DFT results

Task: estimate the ωB97M-V//ωB97X-D3(BJ) result for gaseous HfCl4(NCMe) (name: (acetonitrile)tetrachlorohafnium) (remark: not checked against measurements).
Answer: vertical IE 10.77 eV, adiabatic ionization energy (AIE) 9.65 eV, E(neutral) − E(anion) with both at the neutral equilibrium geometry 0.30 eV, EA_ad 1.21 eV and vertical photodetachment energy of the anion 2.89 eV

Q: What does ωB97M-V//ωB97X-D3(BJ) give for gaseous PMe3 (name: trimethylphosphine)?
A: The vertical IE is 8.52 eV.

Q: What does B2GP-PLYP-D3(BJ)//ωB97X-D3(BJ) give for gaseous WCp(CO)(NO) (name: carbonyl(cyclopentadienyl)(nitrosyl)tungsten) (remark: not checked against measurements; the double hybrid and the other functionals disagree; a ground state's spin is unsure; spin-contaminated)?
A: The vertical IE is 7.95 eV and the adiabatic ionization energy (AIE) is 7.81 eV.

Q: What does CCSD(T)//ωB97X-D3(BJ) give for gaseous Te(NH2)(NEtMe) (name: amido(ethylmethylamido)tellurium) (remark: not checked against measurements)?
A: The vertical IE is 7.99 eV, the EA_ad is 0.34 eV and the vertical photodetachment energy of the anion is 1.46 eV.

Task: estimate the ωB97M-V//ωB97X-D3(BJ) result for gaseous SnMe2(OH)2 (name: dihydroxodimethyltin) (remark: not checked against measurements).
Answer: vertical IE 10.25 eV, adiabatic ionization energy (AIE) 9.56 eV, EA_ad 0.01 eV and vertical photodetachment energy of the anion 1.61 eV

Task: estimate the ωB97M-V//ωB97X-D3(BJ) result for gaseous AlBr3(OMe2) (name: tribromo(dimethyl ether)aluminium) (remark: not checked against measurements).
Answer: vertical IE 10.02 eV, adiabatic ionization energy (AIE) 9.34 eV, adiabatic electron affinity (optimised anion fragmented but still loosely held together) 0.28 eV and VDE of the anion (dissociated into weakly bound fragments) 2.73 eV

Q: What does r2SCAN-D4//ωB97X-D3(BJ) give for gaseous Ir(PMe3) (name: (trimethylphosphine)iridium) (remark: not checked against measurements)?
A: The vertical IE is 6.79 eV and the adiabatic ionization energy (AIE) is 6.65 eV.

Q: What does CCSD(T)//ωB97X-D3(BJ) give for gaseous AlOF2 (name: difluorooxoaluminium) (remark: not checked against measurements)?
A: The vertical IE is 12.97 eV, the adiabatic ionization energy (AIE) is 12.01 eV, the E(neutral) − E(anion) with both at the neutral equilibrium geometry is 3.00 eV, the EA_ad is 3.42 eV and the vertical photodetachment energy of the anion is 3.88 eV.

Q: What does r2SCAN-D4//ωB97X-D3(BJ) give for gaseous ScMe2(OH) (name: hydroxodimethylscandium) (remark: not checked against measurements)?
A: The vertical IE is 8.26 eV, the adiabatic ionization energy (AIE) is 7.81 eV, the E(neutral) − E(anion) with both at the neutral equilibrium geometry is 0.42 eV, the EA_ad is 0.64 eV and the vertical photodetachment energy of the anion is 0.80 eV.

Q: What does PBE0-D3(BJ)//ωB97X-D3(BJ) give for gaseous MgEt(NH2) (name: amido(ethyl)magnesium) (remark: not checked against measurements)?
A: The vertical IE is 8.23 eV, the adiabatic ionization energy (AIE) is 7.94 eV, the EA_ad is 0.25 eV and the vertical photodetachment energy of the anion is 0.71 eV.

Q: What does CCSD(T)//ωB97X-D3(BJ) give for gaseous SnH3(OiPr) (name: trihydrido(isopropoxo)tin) (remark: not checked against measurements)?
A: The vertical IE is 9.66 eV, the adiabatic ionization energy (AIE) is 9.07 eV, the EA_ad is 0.00 eV and the vertical photodetachment energy of the anion is 1.58 eV.

Q: What does PBE0-D3(BJ)//ωB97X-D3(BJ) give for gaseous Mo(CO)(PMe3) (name: carbonyl(trimethylphosphine)molybdenum) (remark: not checked against measurements)?
A: The vertical IE is 5.98 eV, the adiabatic ionization energy (AIE) is 5.52 eV and the E(neutral) − E(anion) with both at the neutral equilibrium geometry is 0.50 eV.